Simulation summary

compound, symmetry, theory, energy of mixing from CdS and HgS in the F-43m structure [meV/atom]
ordered Cd0.75Hg0.25S, P-43m, PET-OMat-S (machine-learned potential), 1.892